| Formula | Case | Functional | Remark | Reactive chemisorption energy, gas-phase reference (negative = exothermic) [eV] |
|---|---|---|---|---|
| SiH3(NMe2) adsorbed on bare Si(100), with buckled dimers (p(2×2)) | coverage 0.85 per nm², reacted: split into SiH3 (on Si) and C2H6N (on Si), 1 Si-N bond opened | ωB97M-V//r2SCAN+rVV10 | the same calculation in r2SCAN+rVV10 missed its lab check; other products may be lower | -2.60 |
| 2,2,6,6-tetramethyl-3,5-heptanedione (enol) adsorbed on amorphous SiO2 with 4.1 Si-CH3 per nm² | coverage 0.34 per nm², reacted: C12H23O2 (with CH3 from the surface, on Si) | ωB97M-V//r2SCAN+rVV10 | not checked against measurements; one small patch, and a learned potential made the glass; other products may be lower | -1.54 |
| adsorbed HfCl4 on bare amorphous Al2O3 | coverage 0.90 per nm², reacted: split into HfCl3 (on Al and O) and Cl (on Al), 1 Hf-Cl bond opened | ωB97M-V//r2SCAN+rVV10 | not checked against measurements; one small patch, and a learned potential made the glass; other products may be lower | -3.32 |
| F2 on a fluorinated monoclinic HfO2(001) slab with 7.6 F in bridging sites per nm² | coverage 0.95 per nm², reacted: split into 2 × F (on Hf), 1 F-F bond opened | RPBE-D3//r2SCAN+rVV10 | not checked against measurements; one of several forms of this termination; the surface is metastable, as it has a lower form; other products may be lower | -2.57 |
| InEt3 adsorbed on bare amorphous InGaZnO4 | coverage 0.86 per nm², reacted: split into InC4H10 (on O) and C2H5 (on In), 1 In-C bond opened | HSE06-D3//r2SCAN+rVV10 | not checked against measurements; one small patch, and a learned potential made the glass; other products may be lower | -2.80 |
| SiMe3Cl adsorbed on bare Si0.5Ge0.5(100), with buckled dimers (p(2×2)) | coverage 0.82 per nm², reacted: split into SiC3H9 (on Ge) and Cl (on Si), 1 Si-Cl bond opened | HSE06-D3//r2SCAN+rVV10 | the same calculation in r2SCAN+rVV10 missed its lab check; one random arrangement of the alloy; other products may be lower | -2.19 |
| WCl6 adsorbed on the clean W(110) surface | coverage 0.88 per nm², reacted: split into WCl4 (on W) and 2 × Cl (on W), 2 W-Cl bonds opened | vdW-DF2 | the same calculation in r2SCAN+rVV10 missed its lab check | -5.95 |
| bare m-ZrO2(-111) with adsorbed WCl6 | coverage 0.75 per nm², reacted: split into WCl5 (on O and Zr) and Cl (on Zr), 1 W-Cl bond opened | RPBE-D3//r2SCAN+rVV10 | not checked against measurements; other products may be lower | -2.77 |
| HNEt2 adsorbed on hydroxylated anatase TiO2(001), with 4.7 terminal OH per nm² | coverage 0.78 per nm², reacted: C4H12N (with H from the surface, unbound) | HSE06-D3//r2SCAN+rVV10 | not checked against measurements; the real surface's reconstruction is left out; other products may be lower | -1.42 |
| SiH2Cl2 adsorbed on the clean Co(0001) surface | coverage 1.19 per nm², reacted: split into SiCl2 (on Co) and 2 × H (on Co), 2 Si-H bonds opened | vdW-DF2 | the same calculation in r2SCAN+rVV10 missed its lab check | -1.03 |
| octafluorocyclobutane adsorbed on bare cubic TaN(100), distorted | coverage 0.65 per nm², reacted: split into C4F6 (on Ta) and 2 × F (on Ta), 2 C-F bonds opened | vdW-DF2 | the same calculation in r2SCAN+rVV10 missed its lab check; the clean slab has a lower form in this method; the thin slab distorts; the surface is metastable, as it has a lower form | -5.43 |
| ZnEt2 adsorbed on bare Ge(100), with buckled dimers (p(2×2)) | coverage 0.78 per nm², reacted: split into ZnC2H5 (on Ge) and C2H5 (on Ge), 1 Zn-C bond opened | ωB97M-V//r2SCAN+rVV10 | the same calculation in r2SCAN+rVV10 missed its lab check; other products may be lower | -2.50 |
| SiH2Cl2 adsorbed on the clean Ru(0001) surface | coverage 0.99 per nm², reacted: split into SiCl2 (on Ru) and 2 × H (on Ru), 2 Si-H bonds opened | r2SCAN+rVV10 | this method missed its lab check | -3.57 |